Computed values

We ran r²SCAN on HSE06 geometries on a nickel-on-hafnium substitution in monoclinic HfO$_{2}$ in P2$_{1}$/c, no. 14 (charge -1, spin 1/2, about C1 symmetry, nucleus: O with 3 Hf at 2.09 to 2.20 Å and 1 Ni at 2.16 Å, 2.16 Å from the atom with the most spin) (remark: the ground state is unsure; in a test radical the isotropic part was over 25% off the all-electron value) and found that its a$_{iso}$(¹⁷O) is -49.3 MHz and its ¹⁷O anisotropic hfi parameter (A∥ − a)/2 is -11.2 MHz.